{"formula": "NiCuAl2", "sg": "P4mm, #99", "xc": "MACE-MPA-0 (machine-learned potential)", "lowest optical phonon at the zone centre (negative if imaginary) [cm⁻¹]": 135.0}
{"formula": "HfGe", "sg": "P-3m1", "xc": "DFT (LDA)", "lowest optical phonon at the zone centre (negative if imaginary) [cm⁻¹]": 90.78}